1. In-Ga-Zn oxide (amorphous, 2:1:2 metal atomic ratio), In atom (bonded to 5 O; to 6 O without the defect; 2.37 Å from the defect) at an O vacancy holding one H (charge -1; as H on metal; the missing O was bonded to 3 In and 1 Ga; nearest metals Ga at 1.6 Å, In at 2.2 Å, In at 2.4 Å, In at 2.5 Å and Ga at 3.4 Å): HSE06 on r2SCAN geometries (remark: such values missed their lab check, which had only other elements; a learned potential made the glass; it may ionize in a larger cell; metals trap two of the electrons, and in HSE06 such forms are almost never as stable as charge +1; includes a lasting rearrangement of the glass) ¹¹⁵In quadrupolar coupling constant C_Q 194 MHz
2. an adlayer of N(CH3)2 on Si/Ti-terminated Ti5Si3(0001), 1.44 nm² cell: RPBE//rev-vdW-DF2 (remark: not checked against measurements; a forced packing, past saturation; its magnetic state may differ from rev-vdW-DF2's) mean formation energy per adsorbate at 6.3 per nm², referenced to CH₄(g), NH₃(g) and H₂(g) 3.01 eV
3. β-Si3N4 [P63/m], Sb on N's site, on the N site with 3 Si neighbours at a mean 1.74 Å, net spin 1 μB at charge -1 and 0 μB at charge -2, in a metastable form at charge -2: HISS + one-dimensional multiphonon theory with HSE06 coupling (remark: it has rearranged away from the named sites; one charge is never the lowest (negative U); such values missed their lab check badly, and real capture can be far faster) direct MPE electron capture cross section at 300 K (initial charge -1) 1.1e-16 cm²
4. underdense amorphous InGaZnO₄ of density 4.75 g/cm³, Zn atom (neighbours O at 1.88, 1.97 and 1.98 Å; H at 1.74 Å; nearest metal In at 2.99 Å; 1.74 Å from the defect) at an O vacancy holding one H (charge +1; as H on metal; the missing O was bonded to 1 In, 1 Ga and 1 Zn; nearest metals In at 2.0 Å, Zn at 2.0 Å, Ga at 3.4 Å, In at 3.6 Å and Zn at 4.1 Å): r2SCAN ΔSCF (remark: not checked against measurements; a learned potential made the glass; without the cell's charged background, about 0.2 eV higher per unit of positive charge) zinc 2p core-level binding energy minus its mean value in the film without defects 0.22 eV